DFT results

Ga2 Nb3 Ti1 (space group Cmmm, orthorhombic), (100) slab, 10.7 Å thick film by vdW-DF2 (remark: doubtful: it includes the strain energy of another functional's geometry) => surface energy 1.6 J/m²
F6 Rh1 Zn1 (space group R-3, rhombohedral), (10-10) slab, 5.8 Å thick film by PET-OMat-S (machine-learned potential) => surface energy 0.3 J/m²
Hf1 N2 Zr1 (space group P-6m2, hexagonal), (11-20) slab, 6.3 Å thick film by r²SCAN => surface energy 2.6 J/m²
Ir5 Pt1 (space group Cmmm, orthorhombic), (100) slab, 7.7 Å thick film by HSEsol (remark: doubtful: it includes the strain energy of another functional's geometry) => surface energy 3.5 J/m²
Al4 Ge2 Rh1 Y2 (space group I4/mmm, tetragonal), (001) slab, 9.8 Å thick film by r²SCAN => surface energy 1.0 J/m²
Se1 Te1 (space group P2₁2₁2₁, orthorhombic), (001) slab, 5.6 Å thick film by r²SCAN (remark: doubtful: it includes the strain energy of another functional's geometry) => surface energy 0.1 J/m²
F3 In1 Tl1 (space group I4/mmm, tetragonal), (100) slab, 6.5 Å thick film by r2SCAN+SOC => surface energy 0.4 J/m²
B4 Nb1 Ti2 (space group Immm, orthorhombic), (010) slab, 8.1 Å thick film by LDA (remark: doubtful: it includes the strain energy of another functional's geometry) => surface energy 4.3 J/m²
Au1 Mn2 N1 (space group R-3m, rhombohedral), (11-20) slab, 8.6 Å thick film by PET-OMat-S (machine-learned potential) => surface energy 1.4 J/m²
BaCaFeN2 (space group C2/m), (010) surface, 4.9 Å film by GGA-PBEsol (remark: not the ground state) => surface energy 0.6 J/m²
Sr2SnO4 (space group Cmce), (110) surface, 7.8 Å film by WC => surface energy 1.2 J/m²
Mo2 Nb6 Ta1 (space group C2/m, monoclinic), (100) slab, 9.7 Å thick film by r²SCAN => surface energy 2.9 J/m²